Computed values

Lu(NO3)(OH)2 (P21, #4) by r2SCAN+rVV10 → formation energy -1.66 eV per atom
K2PaBr6 (P21/c, #14) by r2SCAN+rVV10 → other spins edge below the valence band top 2.47 eV, other spins edge above the conduction band bottom 0.44 eV